Computed values

rev-vdW-DF2 predicts that rock-salt InSe (Fm-3m) (+3% uniaxial strain along [001], other dimensions held) has an electronic density of states near the Fermi level (within about 0.2 eV) of 0.490 states/eV per atom, an avg. Fermi velocity vF of 8.330 10⁵ m/s, a total energy per atom referenced to zero strain of 4.406 meV atom⁻¹ and a uniaxial normal stress (compression negative) of 1.540 GPa.

rev-vdW-DF2 gives Ta5W (Cmmm) an electronic density of states near the Fermi level (within about 0.2 eV) of 1.120 states/eV per atom.